alpha-Al2O3 (space group R-3c), F on O's site
functional: HSE06
remark: this charge state isn't settled
d_min(F–Al), q = -1: 1.74 Å
F displacement from the ideal lattice site, charge state -1: 1.17 Å